HSE06 gives a Si vacancy near the heterointerface of Si₀.₅Ge₀.₅ coherently grown on Si(001) (Si side of interface 1, 2.0 Å in, site bound to 4 Si) (remark: one site in one model; one charge is only metastable; a nearby site is lower; a lower state of another sort isn't counted; this method missed its lab check) a vertical CTL from q = +1 to q = 0 with respect to the Si₀.₅Ge₀.₅ VBM of -0.14 eV, a Franck-Condon relaxation energy in charge state 0 after the vertical transition from +1 of 0.15 eV and a ΔQ = (Σ mi ΔR_i²)^½ between charge states +1 and 0 of 4.9 amu^½ Å.

HSE06 gives a silicon dangling bond backed by two Si and one Ge near the interface of SiO₂ on Si₀.₅Ge₀.₅(001) biaxially strained to Si (d_int = 0.8 Å (in Si₀.₅Ge₀.₅, from interface #2)) (remark: one site in one model; one charge is only metastable; this method failed its lab check on Si and SiC) a vertical CTL from q = +1 to q = 0 with respect to the Si₀.₅Ge₀.₅ VBM of -0.11 eV, a Franck-Condon relaxation energy in charge state 0 after the vertical transition from +1 of 0.32 eV and a ΔQ = (Σ mi ΔR_i²)^½ between charge states +1 and 0 of 3.3 amu^½ Å.